Calculated properties

r2SCAN meta-GGA run on rocksalt ZrAs(100) slab finished: surface energy = 0.66 J/m²
r2SCAN meta-GGA run on MoRu8(100) slab (I4/mmm) finished: surface energy = 2.87 J/m²
r2SCAN meta-GGA run on La3YO6(12-32) slab (R-3) finished: surface energy = 1.08 J/m²
r2SCAN meta-GGA run on SrPd2Sn2(010) slab (P21/m) finished: surface energy = 0.86 J/m²